DFT results

crystal  symmetry  functional  theoretical E_gap [eV]
Fe₂Ni₁₂AlGa  I4/mmm  LDA  0.00